Task: estimate the r²SCAN+rVV10 result for tantalum cluster (n = 6) on a monolayer MoTe₂ support (energetically best mounded or standing shape) (remark: the program warned about an electronic state).
Answer: minimum intra-cluster Ta-Ta bond length 2.60 Å, minimum distance to surface Te atoms 2.73 Å, Bader net charge on the supported cluster (positive = electron-deficient) 1.47 e, net Hirshfeld spin moment of the cluster 1.5 Bohr magnetons and cluster–support adhesion energy, E_adh (gas-phase cluster fixed in the adsorbed geometry as reference, positive for binding) 6.13 eV

Q: What does r²SCAN+rVV10 give for a 6-atom Ta cluster on bare β-Si3N4(0001) (lowest heaped or upright form) (remark: an atom lies within the surface; the surface is metastable, as it has a lower form)?
A: The minimum intra-cluster Ta-Ta bond length is 2.41 Å, the minimum distance to surface N atoms is 2.00 Å, the Bader net charge on the supported cluster (positive = electron-deficient) is 4.30 e, the net Hirshfeld spin moment of the cluster is 0.1 Bohr magnetons and the cluster–support adhesion energy, E_adh (gas-phase cluster fixed in the adsorbed geometry as reference, positive for binding) is 20.60 eV.